First-principles data

[PET-OMAD-S (machine-learned potential)] Cd6S5Se (space group P-3m1) (remark: without LO-TO splitting): top optical phonon = 260 cm⁻¹
[PBEsol] AlGaSe3 (space group R32) (remark: without LO-TO splitting): top optical phonon = 308 cm⁻¹